Simulation summary

- ZrMnAs (space group Pnma): r²SCAN magnitude of the Mn quadrupole coupling constant 15.0 MHz, highest Mn NQR frequency 4.29 MHz, Vzz at the As nucleus 4.38 ×10²¹ V/m², arsenic electric field gradient (EFG) asymmetry parameter 0.55, magnitude of the As quadrupole coupling constant 32.9 MHz, highest As NQR frequency 17.3 MHz